DFT results

YTaN₂O in Pmc2₁, neutral N vacancy (site 1 of 2), 40-atom supercell, referenced to the pure elements | r2SCAN | ΔEf 3.7 eV
CdZn₇Se₂Te₆ in Pmm2, neutral Zn vacancy (site 4 of 5), 32-atom supercell, referenced to the pure elements | PBEsol | ΔEf 2.4 eV
Cu₆SnO₈ in Fm3̄m, neutral interstitial Cu, 30-atom supercell, referenced to the pure elements | PET-OMAD-S (machine-learned potential) | ΔEf 2.1 eV
CaPd₃Au in Imma, neutral Pd vacancy (next to 2 Au, 1 Ca and 6 Pd), 30-atom supercell, referenced to the pure elements | MACE-MPA-0 (machine-learned potential) | ΔEf 0.9 eV
Hf2InTe4 in P2/m, neutral In-on-Hf antisite (site 2 of 2), 28-atom cell, from the pure elements | HSE06 (remark: doubtful: it includes the strain energy of another functional's geometry) | ΔEf 1.4 eV
La₂Ag₄InGa₃ in P4̄m2, neutral La vacancy, 30-atom supercell, referenced to the pure elements | PET-OMat-S (machine-learned potential) | ΔEf 3.2 eV
ordered In₀.₁Al₀.₉Sb in P1, neutral In-on-Al antisite defect (site 4 of 9), 40-atom supercell, referenced to the pure elements | r2SCAN | ΔEf 0.1 eV
Hf₂TiNbSi₈ in Pm, neutral Hf-on-Si antisite defect (site 1 of 8), 24-atom supercell, referenced to the pure elements | HSE06 (remark: doubtful: it includes the strain energy of another functional's geometry) | ΔEf 1.7 eV
TiCoSi in P4/nmm, neutral Co-on-Ti antisite, 24-atom cell, from the pure elements | LDA (remark: doubtful: it includes the strain energy of another functional's geometry) | ΔEf 2.3 eV
GeSi6C in Pmm2, neutral Si vacancy (site 4 of 6), 32-atom cell, from the pure elements | SevenNet-0 (machine-learned potential) | ΔEf 1.0 eV
La₂Rh₂Au in Cmmm, neutral Au vacancy, 25-atom supercell, referenced to the pure elements | r2SCAN | ΔEf 1.9 eV
Ta2NbWSi8 in P2/m, neutral Nb-on-Ta antisite (site 1 of 2), 24-atom cell, from the pure elements | PBEsol | ΔEf -0.2 eV
Mg5Y in R32, neutral Mg vacancy (next to 9 Mg and 3 Y), 24-atom cell, Mg-rich | LAK (remark: doubtful: it includes the strain energy of another functional's geometry) | ΔEf 1.1 eV
Ir₂Ga in P2/m, neutral Ga vacancy, supercell size: 24 atoms, chemical potential limit: Ga-rich | rev-vdW-DF2 (remark: doubtful: it includes the strain energy of another functional's geometry) | ΔEf 2.2 eV
Sn₈Si₇C in Cm, neutral interstitial H, 48-atom supercell, referenced to the pure elements | N12 (remark: doubtful: it includes the strain energy of another functional's geometry) | ΔEf 0.8 eV
Au3Sb2 in P21/c, neutral Sb-on-Au antisite (4-fold site), 30-atom cell, Sb-rich | WC (remark: doubtful: it includes the strain energy of another functional's geometry) | ΔEf 0.1 eV